Calculated properties

cadmium sulfide (CdS) (P3m1, No. 156), +1.5% biaxial strain in the (0001) plane by r2SCAN -> conduction-band effective mass 0.15 m₀; vs experiment: unstrained CdS (phase not stated): electron mass 0.2 m_e (isotropic)